LDA predicts that SiAsS (space group P-1) has an electron band mass of 0.42 m_e.
HSE06 predicts that YbAuIn2 (space group Cmcm) has a D(E) averaged from about 0.2 eV below to about 0.2 eV above E_F of 0.288 states/eV per atom.
PBEsol gives GaNi2O4 (space group I41/amd) a D(E) averaged from about 0.4 eV below to about 0.4 eV above E_F of 0.468 states/eV per atom, a spin polarisation near the Fermi level of 85.95 % and a largest atomic spin magnetic moment of 1.176 Bohr magnetons.
HSE06 gives the (100) surface of Sc4FeCo3 (space group I4/mmm) (6.5 Å film) a D(E) averaged from about 0.2 eV below to about 0.2 eV above E_F of 0.457 states/eV per atom and a largest atomic spin magnetic moment of 2.773 Bohr magnetons.
BEEF-vdW predicts that Cd2P3I (space group C2/c) (remark: doubtful: it includes the strain energy of another functional's geometry) has a heat of formation of -0.3 eV/atom.
PBEsol gives a (110) film of Hf2Pt2GaBi (about 9 Å thick, with Sb for the outermost Bi) a mean nearest-neighbor separation of 2.614 Å, an out-of-plane distance between the outermost atoms of 7.098 Å and a distance from a substituted site to the nearest host atom in the film of 2.802 Å.
r2SCAN+SOC gives the (110) facet of AlIr2W (space group P4/mmm) (slab thickness = 10.0 Å) a D(E) averaged from about 0.2 eV below to about 0.2 eV above E_F of 0.573 states/eV per atom.
PBEsol gives Al5Rh4Nb (space group P4/mmm) a D(E) averaged from about 0.2 eV below to about 0.2 eV above E_F of 0.310 states/eV per atom, a modulus of rigidity (Hill average) of 103.3 GPa, an isotropic Young's modulus in the Voigt–Reuss–Hill (VRH) scheme of 263.5 GPa, an elastic stiffness c11 of 336.0 GPa, an elastic stiffness c12 of 121.1 GPa and an elastic stiffness c13 of 143.2 GPa.
PBEsol predicts that a neutral Ti-on-Na antisite in Na2TiF6 (space group P-31m) (27-atom cell, from the pure elements) has a formation energy of 1.5 eV.
optB86b-vdW predicts that Hf incorporated on the vanadium sublattice (Hf_V) in vanadium aluminum carbide MAX phase (substituted fraction x = 1/16) (remark: doubtful: it includes the strain energy of another functional's geometry) has a substitutional energy of 0.3 eV.
r2SCAN gives Y incorporated on the Ca sublattice (Y_Ca) in ZnPd3Ca2 (space group R-3m) (substituted fraction x = 1/8) a D(E) averaged from about 0.4 eV below to about 0.4 eV above E_F of 0.359 states/eV per atom.
GW (G0W0 from r2SCAN) gives matlockite-type PbFI a calculated min. direct gap of 2.943 eV.
LDA gives ordered Ga0.5Al0.5P (space group P21/m) (remark: doubtful: it includes the strain energy of another functional's geometry) a heat of formation of -0.3 eV/atom.
SevenNet-l3i5 (machine-learned potential) gives a neutral Au vacancy (V_Au) in Au2BaO2 (space group I41/amd) (30-atom cell, μ_i = μ_i(pure element)) a formation energy of -0.1 eV.
r2SCAN predicts that RuCo2Ni2Al5 (space group Cm) has a length of lattice vector a of 7.065 Å, a lattice constant b of 4.078 Å, a c of 8.666 Å, a calculated density of 6.512 g cm⁻³, a mean nearest-neighbor separation of 2.474 Å and an angle β between the conventional lattice vectors a and c of 105.7 °.
r2SCAN+D3(BJ) gives Bi incorporated on the Ti sublattice (Bi_Ti) (next to 3 S and 3 Se) in Pt3Ti2S5Se5 (space group P1) (substituted fraction x = 1/4) a substitutional energy of 4.0 eV.
HSE06 gives Ba substituting for Rb in Cs3RbBr4 (space group I4/mmm) (1 in 5) (remark: doubtful) a substitutional energy of 0.8 eV.
PBEsol gives the (11-20) surface of RuAgCu2 (space group P3m1) (8.0 Å film) a D(E) averaged from about 0.2 eV below to about 0.2 eV above E_F of 0.778 states/eV per atom and a spin polarisation near the Fermi level of 4.07 %.
PBEsol predicts that a slab cut parallel to the (100) plane of ZnCoIr2 (ca. 9 Å thick) (remark: doubtful) has a length of lattice vector a of 3.698 Å, a lattice constant b of 7.483 Å, a mean nearest-neighbor separation of 2.559 Å and an out-of-plane distance between the outermost atoms of 7.640 Å.
r2SCAN predicts that Ag incorporated on the Cd sublattice (Ag_Cd) (site 3 of 3) in ZnHg4Cd3S8 (space group Pm) (substituted fraction x = 1/6) has a calculated widest DOS gap near the Fermi level E_F of 0.582 eV and a calculated HOMO-LUMO gap of 0.000 eV.
r2SCAN+SOC gives AuZr (space group P4/nmm) a D(E) averaged from about 0.2 eV below to about 0.2 eV above E_F of 0.512 states/eV per atom and a mean magnitude of the group velocity on the Fermi surface of 4.957 10⁵ m/s.
OFR2 gives Mg5Ga2 (space group C2/c) a D(E) averaged from about 0.4 eV below to about 0.4 eV above E_F of 0.320 states/eV per atom.
AM05 gives the (100) facet of Mo7V5 (space group C2/m) (slab thickness = 19.4 Å) (remark: doubtful: it includes the strain energy of another functional's geometry) a surface energy σ of 3.2 J/m².
PBEsol gives the (110) surface of TaO (space group Pm-3m) (12.8 Å film) a D(E) averaged from about 0.2 eV below to about 0.2 eV above E_F of 0.491 states/eV per atom.